DFT results

Q: What does DFT (r2SCAN) give for La2Ru2Al [Immm]?
A: The density of states at the Fermi level is 0.547 per eV per atom.

Q: What does DFT (r2SCAN) give for tetragonal lanthanum technetium silicide (LaTcSi) [P4/nmm, No. 129]?
A: The density of states at the Fermi level is 0.53 per eV per atom.